formula  space group  case  method  result
cubic ordered BaZr0.5Ti0.5O3  Fm-3m  -0.5% axial strain in the [001] direction  PET-MAD-S 1.6 (machine-learned potential)  volume 13.7 Å3/atom
LaSc2RuO6  R3  -  DFT (PBEsol)  formation energy from the elements -2.75 eV per atom
monoclinic zirconium vanadium molybdenum silicide ZrVMoSi6  P2  biaxial ε∥ = +0.8%, (001) plane  PET-MAD-S 1.6 (machine-learned potential)  energy relative to the unstrained structure 2.086 meV atom⁻¹; mean in-plane stress σ∥ (positive = tensile) 2.977 GPa
monoclinic Co-Al compound Co3Al4  C2/m  -  r2SCAN meta-GGA  density of states N(E) averaged over approximately EF ± 0.2 eV 0.469 states/eV per atom
tetragonal Mn-Fe-Co-Ni compound Mn2Fe2CoNi3  P4mm  P = 20 GPa  DFT (PBEsol)  relative volume variation -7.275 %
Co3Pd  Pmmm  -  r2SCAN meta-GGA  density of states N(E) averaged over approximately EF ± 0.2 eV 0.840 states/eV per atom; average band velocity magnitude at EF 3.545 10⁵ m/s; spin polarization P close to the Fermi level -69.07 %; largest atomic spin magnetic moment 1.997 μB
tetragonal lithium aluminum hafnium oxide LiAlHf2O6  P4/mmm  -  r2SCAN meta-GGA  calculated smallest valence-to-conduction band gap at the same k-point 0.802 eV
monoclinic Pd-Ni compound Pd3Ni5  Pm  +2.4% (001) biaxial strain, out-of-plane dimension fixed  DFT (PBEsol)  density of states N(E) averaged over approximately EF ± 0.2 eV 2.045 states/eV per atom; spin polarization P close to the Fermi level -80.39 %; largest atomic spin magnetic moment 0.806 μB; energy relative to the unstrained structure 19.62 meV atom⁻¹; mean in-plane stress σ∥ (positive = tensile) 9.798 GPa